Nb2N [P-31m], dissolved Ru, rich limits set by the pure elements or spontaneous vacancies, ignoring other compounds by PBEsol on r2SCAN geometries (remark: the same calculation in r2SCAN missed its lab check; this route is in doubt) -> activation energy for Nb-vacancy-mediated diffusion at equilibrium under Nb-rich conditions, referenced to the most stable site 5.85 eV, Q (V_Nb mechanism, equilibrium, N-rich, from the most stable site) 4.25 eV
tetragonal Nb4N3 [I4/mmm, #139], Al in solid solution, rich limits set by the pure elements or spontaneous vacancies, ignoring other compounds by PBEsol on r2SCAN geometries (remark: the same calculation in r2SCAN missed its lab check) -> activation energy for Nb-vacancy-mediated diffusion at equilibrium under Nb-rich conditions, referenced to the most stable site 5.45 eV, Q (V_Nb mechanism, equilibrium, N-rich, from the most stable site) 3.42 eV